| formula | symmetry | functional | remark | result |
|---|---|---|---|---|
| tetragonal Ta5Fe | P4/mmm | HSEsol | - | magnetization M 0.05 μB per atom |
| trigonal Pt3Au2Cu | P-3m1 | OFR2 | - | calculated band-gap energy 0.00 eV |
| rhombohedral NbZrCN | R3m | PET-OMat-S (machine-learned potential) | without LO-TO splitting | highest phonon wavenumber at q = 0 (without LO–TO splitting) 602 cm⁻¹ |
| orthorhombic Sc2Ga2InN5 | Immm | r²SCAN+D3(BJ) | - | V/N 10.8 Å^3/atom |